Compound	Case	Functional	Remark	Segregation energy from the energetically most favorable site in bulk copper (negative if exothermic) [eV]
S diffusion along the Σ13 (431)[-111] symmetric tilt grain boundary in fcc Cu	-	r²SCAN	this method missed its lab check	-1.09
Ag diffusion along the coincidence interface of Cu(111) with C-terminated 3C-SiC(-1-1-1)	13:9 lattice match, 13.9° rotation, strains of -1.4% and -1.4% in SiC	r²SCAN	this method missed its lab check; an idealized interface	-0.04
Al transport along the coincidence interface of Cu(111) with Mo(110)	coincidence lattice with 10:8 surface cells, θ = 5.3°, ε(Mo) = 0.3%, -1.7%	RPBE	the same calculation in r2SCAN missed its lab check; an idealized interface	-0.29
interfacial diffusion of Ag along the N-terminated Cu(111)–TiN(111) coincidence boundary	4:3 lattice match, 30° rotation, strains of -2.4% and -2.4% in TiN	PBEsol	the same calculation in r2SCAN missed its lab check; an idealized interface	-0.05